compound & space group & case & method & remark & result & observed \\
\hline
tetragonal CuIn4AlSe8 & P-42m, No. 111 & sulfur-for-selenium substitution (next to 1 Cu and 2 In), 1 out of 16 & mBEEF & doubtful: it includes the strain energy of another functional's geometry & substitution energy -0.11 eV & - \\
orthorhombic ordered K0.6Na0.4I(100) & Immm, No. 71 & t_film = 9.5 Å & HSE12s & - & ionization potential (IP) 6.16 eV & - \\
kawazulite (Bi2Te2Se) & - & antimony-for-bismuth substitution, 1 out of 14 & HSE06+D3(BJ) & - & computed maximum gap around the Fermi energy 0.481 eV; computed occupied-unoccupied gap 0.481 eV & undoped Bi2Te2Se (R-3m): band gap 0.3 eV \\
tetragonal AuSn4(110) & I4_1/a, No. 88 & t_film = 6.6 Å & BEEF-vdW & doubtful: it includes the strain energy of another functional's geometry & specific surface energy 0.36 J/m² & - \\
trigonal In5GaP5As & P3m1, No. 156 & antimony-for-phosphorus substitution (site 4 of 5), 1 out of 20 & r2SCAN & - & unit-cell parameter a 4.167 Å; cell parameter along the c axis 20.45 Å; avg. dopant–NN distance (4 neighbors) 2.731 Å; per-atom volume change ΔV/V_0 1.384 % & - \\
orthorhombic iron monoboride(100) & Cmcm, No. 63 & t_film = 8.5 Å & PBEsol & - & density of states within about 0.2 eV of the Fermi energy 0.848 states/eV per atom; spin polarization near E_F -56.32 %; highest spin moment of any atom 1.846 μB & - \\
Sr2CaInN & P4/mmm & La substituting for Sr, 1 in 16 & PBEsol & - & substitution energy -1.12 eV & - \\
orthorhombic Ag4Cu(001) & Cmcm, No. 63 & t_film = 8.0 Å & LDA & - & vacuum work function 4.37 eV & - \\
trigonal ordered Ba0.5Sr0.5PtGa(11-20) & P-3m1, No. 164 & t_film = 6.5 Å & PET-OMAD-S (machine-learned potential) & - & specific surface energy 0.82 J/m² & - \\
orthorhombic ordered InP0.75As0.125Sb0.125 & Amm2, No. 38 & neutral indium-site vacancy (next to 1 As, 2 P and 1 Sb), 32-site supercell, all Δμ = 0 relative to the elemental phases & HSE06 & doubtful: it includes the strain energy of another functional's geometry & defect formation energy 3.02 eV & - \\
Ca3MgTi4O12 & Pm & - & WC & doubtful: it includes the strain energy of another functional's geometry & mixing energy relative to CaTiO3 and MgTiO3 in the Pnma structure 13.12 meV per atom & - \\
trigonal MnSeTe & P3m1, No. 156 & 2D slab, 2L & HSE06 & - & magnetization M 1.02 Bohr magnetons per atom & - \\
monoclinic Bi2Se3O10 & C2/c, No. 15 & arsenic-for-oxygen substitution (site 4 of 5), 1 out of 20 & TPSS & doubtful: it includes the strain energy of another functional's geometry & substitution energy 3.54 eV & - \\
half-Heusler NaCdAs & - & - & LC-ωPBE & - & computed VBM–CBM gap 4.47 eV & - \\
tetragonal Co4Cu(101) & I4/m, No. 87 & t_film = 8.9 Å & SevenNet-l3i5 (machine-learned potential) & - & specific surface energy 2.59 J/m² & - \\
tetragonal Mg2Pd9In & P4/mmm, No. 123 & neutral magnesium-site vacancy, 24-atom host supercell & PBEsol+DMFT & - & maximum long-time d-shell magnetic moment in the paramagnetic phase 0.118 μB; largest unscreened (instantaneous) d-shell local moment 0.660 μB & - \\
B2 cobalt aluminide & - & manganese-for-aluminum substitution, 1 out of 16 & PBEsol & - & density of states within about 0.4 eV of the Fermi energy 0.502 states/eV per atom; spin polarization near E_F 18.59 %; total spin magnetic moment of the cell 4.918 μB; highest spin moment of any atom 3.012 μB & - \\
rhombohedral Y3Sc2In2N7 & R3m, No. 160 & neutral hydrogen interstitial defect, 42-atom host supercell & r²SCAN0 & doubtful & total spin magnetic moment of the cell 0.500 μB; highest spin moment of any atom 0.049 μB & - \\
tetragonal CoPt(110) & I4_1/amd, No. 141 & t_film = 9.2 Å & PBEsol+DMFT & - & computed VBM–CBM gap 0.00 eV & bulk CoPt (P4/mmm): band gap 0 eV (metallic, no gap) \\
monoclinic ZnHg2Se3 & Cm, No. 8 & - & LDA & - & computed VBM–CBM gap 0.00 eV & - \\
Na2AgSbBr6 & R3 & neutral Ag-on-Na antisite (site 2 of 2), 40-atom cell & HSE06 & - & computed maximum gap around the Fermi energy 2.744 eV; computed occupied-unoccupied gap 2.744 eV & - \\
trigonal Rh2Ga2Ge(10-10) & P-3m1, No. 164 & t_film = 10.7 Å & HSE06 & - & density of states within about 0.2 eV of the Fermi energy 0.393 states/eV per atom & - \\
monoclinic Sr2HfPtO6 & C2/m, No. 12 & - & HSE06 & - & computed maximum gap around the Fermi energy 3.552 eV; computed occupied-unoccupied gap 3.552 eV & - \\
trigonal dimolybdenum carbide & P-31m, No. 162 & - & AM05 & - & density of states within about 0.4 eV of the Fermi energy 0.653 states/eV per atom & - \\
orthorhombic ScCu2Si & Cmcm, No. 63 & - & WC & doubtful: it includes the strain energy of another functional's geometry & formation energy from the elements -0.49 eV/atom & - \\
Zr3CrSe6 & R-3 & Bi substituting for Zr (site 2 of 2), 1 in 9 & PBEsol & - & density of states within about 0.4 eV of the Fermi energy 0.461 states/eV per atom; spin polarization near E_F 10.03 %; total spin magnetic moment of the cell 9.88 μB; highest spin moment of any atom 3.231 μB & - \\
monoclinic Ag4SiSe4 & Cm, No. 8 & - & r2SCAN & - & atomic volume 22.8 A^3/atom & - \\
rhombohedral ordered In0.5Ga0.5P0.5As0.5 & R3m, No. 160 & neutral arsenic-site vacancy (site 2 of 4), 48-atom host supercell & PBEsol & doubtful: the moment doesn't fit the electron count, so bands are partly filled on this k-mesh & computed occupied-unoccupied gap 0.000 eV & - \\
rhombohedral Sb3Se2 & R-3m, No. 166 & iodine-for-selenium substitution, 1 out of 14 & r²SCAN-L & - & density of states within about 0.4 eV of the Fermi energy 0.479 states/eV per atom & - \\
orthorhombic HfZr2Au2NiAl3 & Amm2, No. 38 & - & r2SCAN & - & atomic volume 17.5 A^3/atom & - \\
Mg2Ga & P63/mmc & - & PBEsol & - & density of states within about 0.2 eV of the Fermi energy 0.362 states/eV per atom & - \\
cubic Rb2MgMnF6 & Fm-3m, No. 225 & gold-for-magnesium substitution, 1 out of 4 & mBEEF & - & total spin magnetic moment of the cell 19 μB; highest spin moment of any atom 4.657 μB & - \\